Calculated properties

Formula; Symmetry; Method; Result
C4H7N3O5S; Cc; r²SCAN+rVV10; "nearest neighbours (H–N) 1.02 Å; nearest neighbours (H–O) 1.02 Å; nearest neighbours (C–H) 1.08 Å; nearest neighbours (C–O) 1.24 Å; nearest neighbours (C–N) 1.31 Å; nearest neighbours (O–S) 1.46 Å"
Sr₃Au₂P₄; C2/m, no. 12; DFT (r2SCAN); "nearest neighbours (P–P) 2.32 Å; nearest neighbours (Au–P) 2.45 Å; nearest neighbours (Sr–P) 3.03 Å"
CrZrSbO₆; P4₂nm, no. 102; r²SCAN+U; "nearest neighbours (Sb–O) 1.99 Å; nearest neighbours (Cr–O) 2.00 Å; nearest neighbours (Zr–O) 2.07 Å"
C13H4F5N; P-1; r²SCAN+rVV10; "nearest neighbours (C–H) 1.08 Å; nearest neighbours (C–F) 1.33 Å; nearest neighbours (C–N) 1.33 Å; nearest neighbours (C–C) 1.36 Å"
YTi₆Sn₄; R-3m, no. 166; DFT (r2SCAN); "nearest neighbours (Ti–Ti) 2.81 Å; nearest neighbours (Ti–Sn) 2.87 Å; nearest neighbours (Y–Sn) 2.95 Å"
SrY4Pd5; P4/mmm; DFT (r2SCAN); "nearest neighbours (Y–Pd) 2.92 Å; nearest neighbours (Sr–Pd) 3.32 Å"
ScNi₃P₂; C2/m, no. 12; DFT (r2SCAN); "nearest neighbours (Ni–P) 2.13 Å; nearest neighbours (Sc–P) 2.74 Å"
Mg₅Ag₃; I4/mcm, no. 140; DFT (r2SCAN); "nearest neighbours (Ag–Ag) 2.69 Å; nearest neighbours (Mg–Mg) 2.69 Å; nearest neighbours (Mg–Ag) 2.80 Å"
Ba₃In₃Ga₈; Immm, no. 71; DFT (r2SCAN); "nearest neighbours (Ga–Ga) 2.69 Å; nearest neighbours (In–Ga) 2.87 Å; nearest neighbours (In–In) 3.22 Å; nearest neighbours (Ba–Ga) 3.39 Å"
Y₂H₄S; R-3m, no. 166; DFT (r2SCAN); "nearest neighbours (Y–H) 2.16 Å; nearest neighbours (Y–S) 2.85 Å"
La₂AsSe; R-3m, no. 166; r²SCAN+rVV10; "nearest neighbours (La–As) 3.03 Å; nearest neighbours (La–Se) 3.10 Å"
BaSrCaMoO₆; F-43m, no. 216; DFT (r2SCAN); "nearest neighbours (Mo–O) 1.91 Å; nearest neighbours (Ca–O) 2.25 Å; nearest neighbours (Ba–O) 2.95 Å; nearest neighbours (Sr–O) 2.95 Å"
Ba₅GeBr₅; C2/m, no. 12; r²SCAN+rVV10; "nearest neighbours (Ba–Ge) 3.18 Å; nearest neighbours (Ba–Br) 3.28 Å"
Fe₈Co₂Si; C2/m, no. 12; DFT (r2SCAN); "nearest neighbours (Fe–Co) 2.43 Å; nearest neighbours (Fe–Fe) 2.44 Å; nearest neighbours (Fe–Si) 2.46 Å"
Sc₆Pd₅Zn; Cmmm, no. 65; DFT (r2SCAN); "nearest neighbours (Sc–Pd) 2.83 Å; nearest neighbours (Sc–Zn) 2.87 Å"
AgPd₂F₆; P4₂/mnm, no. 136; DFT (r2SCAN); "nearest neighbours (Pd–F) 2.05 Å; nearest neighbours (Ag–F) 2.26 Å"
Ag2Au2Zn7; C2/m; DFT (r2SCAN); "nearest neighbours (Au–Zn) 2.70 Å; nearest neighbours (Ag–Zn) 2.72 Å"
Na₂SrHgBr₆; R3, no. 146; r²SCAN+rVV10; "nearest neighbours (Hg–Br) 2.78 Å; nearest neighbours (Na–Br) 2.85 Å; nearest neighbours (Sr–Br) 2.99 Å"
Hg₂Tl₇; P-3m1, no. 164; DFT (r2SCAN); "nearest neighbours (Hg–Tl) 3.18 Å; nearest neighbours (Tl–Tl) 3.20 Å"
Cs₃KMn₂Br₉; P-3m1, no. 164; r²SCAN+U+rVV10; "nearest neighbours (Mn–Br) 2.55 Å; nearest neighbours (K–Br) 3.03 Å; nearest neighbours (Cs–Br) 3.79 Å"
SrAu₅Zn; I-4m2, no. 119; DFT (r2SCAN); "nearest neighbours (Au–Zn) 2.66 Å; nearest neighbours (Au–Au) 2.81 Å; nearest neighbours (Sr–Au) 3.10 Å"
CeBeGeH; P4/nmm, no. 129; DFT (r2SCAN); "nearest neighbours (Be–Ge) 2.39 Å; nearest neighbours (Ce–H) 2.39 Å"
C₁₄H₈CuF₄N₄O₄; P-1, no. 2; r²SCAN+rVV10; nearest neighbours (Cu–N) 1.96 Å
Sc₃Am(BO₃)₄; C2, no. 5; DFT (r2SCAN); "nearest neighbours (B–O) 1.37 Å; nearest neighbours (Sc–O) 2.06 Å; nearest neighbours (Am–O) 2.38 Å"